Crystal & Space group & System & Theory & Remark & Result \\
\hline
WSSe & - & 2D sheet, biaxially strained in plane by +1% & PBE+SOC & - & strain energy per atom 2.849 meV atom⁻¹; mean in-plane 2D stress (positive = tensile) 1.522 N/m \\
MoAg & P4/mmm & (001) plane strained biaxially by +1.2% & DFT (LDA) & doubtful & strain energy per atom 5.427 meV atom⁻¹ \\
Ba2SrTi3O9 & Cmmm & +2% (001) biaxial strain, out-of-plane dimension fixed & MACE-MPA-0 (machine-learned potential) & - & strain energy per atom 12.13 meV atom⁻¹; average in-plane normal stress (+ tensile, − compressive) 7.159 GPa \\
Hf2ZrTaO8 & Pmm2 & (001) plane strained biaxially by +1% & MACE-MPA-0 (machine-learned potential) & - & strain energy per atom 3.931 meV atom⁻¹; average in-plane normal stress (+ tensile, − compressive) 5.535 GPa \\